| compound | system | functional | remark | result |
|---|---|---|---|---|
| bare (100) face of TiN | reaction Mo(CO)6 → Mo(CO)5* + CO* at a full inhibitor layer of 3-hexyne (bound by hexyne → C6H9* + ½ H2; 2.8 per nm²), 1.78 nm² periodic slab model | rev-vdW-DF2//r2SCAN+rVV10 | not checked against measurements; its electronic state is in doubt | reaction energy from the separated reactants to the adsorbed products 0.36 eV |
| clean W(110) | reaction [C2H5O]* + MoF6 → F* + [C2H5O]MoF5* at a full inhibitor layer of ethanol (bound by EtOH → C2H5O* + ½ H2; 6.7 per nm²), less one molecule per cell,, surface cell area 1.48 nm², p = 10 Pa | transition-state theory on r2SCAN+rVV10 | not checked against measurements; each molecule is taken to wait as the bound ion; from a constrained structure, not a true saddle; other bonds change too; the reference layer relaxed to a lower form; the top is only an upper limit; the top may be a constrained point on the way into the layer; with estimated vibrations | base-10 logarithm of the reverse rate coefficient in s⁻¹ at 400 °C -2.9; log10 of the reaction probability per impingement at T = 400 °C 0.0 |
| bare WC(0001), ending in W | tricarbonyl(2,3-dimethylbutadiene)ruthenium adsorbed, 0.88 nm² cell, gas at 10 Pa | transition-state theory on rev-vdW-DF2//r2SCAN+rVV10 | not checked against measurements | log₁₀ of the equilibrium fractional surface coverage of the undissociated molecule at 250 °C, reactions excluded 0.0 |
| Ge(100) (2×1) reconstructed surface with every dimer atom capped by one H | reaction Ge-H* + SiCl4 → Ge-SiCl3* + HCl, surface cell area 1.28 nm², p = 10 Pa | transition-state theory on r2SCAN+rVV10 | this method missed its lab check on sticking probabilities; with estimated vibrations | log10 A (s⁻¹), reaction from the adsorbed state, 250 °C 12.2; log10 k_fwd (k_fwd in s⁻¹, adsorbed reactant) at 250 °C -4.7 |